First-principles data

At the r2SCAN+rVV10 level, Ti adatom on a freestanding TiS$_3$ monolayer (remark: depends on the cell's size; the same atoms are lower as another defect; not checked against measurements) shows a binding energy of the free neutral atom to the sheet (positive if bound) of 5.63 eV.
At the HSE06 level, an adatom of Au on free-standing monolayer WSe2 (2H) under 4% biaxial tension (remark: not checked against measurements) shows a binding energy of the free neutral atom to the sheet (positive if bound) of 0.44 eV.
At the HSE06 level, Pd adatom defect on a suspended 1T-ZrSe$_2$ monolayer (remark: not checked against measurements) shows a binding energy of the free neutral atom to the sheet (positive if bound) of 2.96 eV.
At the HSE06 level, Co adatom defect on a suspended 1T-HfS$_2$ monolayer (remark: depends on the cell's size; not checked against measurements) shows a binding energy of the free neutral atom to the sheet (positive if bound) of 2.36 eV.